## wurtzite cadmium(II) selenide, H interstitial (H_i)
r2SCAN+rVV10 results
dNN(H–Se) at q = +1: 1.49 Å